Formula & Space group & System & Method & Remark & Result \\
\hline
Al$_2$CoNi & P4/mmm & under an applied pressure of 8 GPa & LDA & - & density of states within about 0.2 eV of the Fermi level 0.518 states/eV per atom; mean Fermi velocity 4.095 10⁵ m/s \\
AlGaN$_2$ & P3m1 & ε$_{biax}$ = +2.4% in the (0001) plane & GGA-PBE & - & strain normal to the (0001) plane -0.902 % \\
Te$_5$Tl$_2$ & I4/m & - & GGA-PBEsol & - & volume 34 Å³ per atom \\
YGaN2 & Pmc21 & - & HSE06@PBE & - & computed smallest direct gap 2.341 eV \\
Ba$_2$CuO$_6$Tl$_2$ & I4/mmm & (100) in-plane biaxial strain of +3%, no out-of-plane cell relaxation & LDA & doubtful & density of states within about 0.4 eV of the Fermi level 0.150 states/eV per atom \\
Co$_2$GeSi & P2$_1$ & +3% strain applied along the [100] axis & GGA-PBE & - & energy relative to the unstrained cell 6.176 meV/atom; uniaxial stress, positive in tension 5.491 GPa \\
Al$_2$Ge$_4$O$_{11}$ & P-1 & -1% strain applied along the [010] axis & r²SCAN & - & computed smallest direct gap 2.964 eV \\
Al$_2$BiLaO$_6$ & I-42m & ε$_{biax}$ = -0.75% in the (001) plane & GGA-PBE & - & strain normal to the (001) plane 0.663 % \\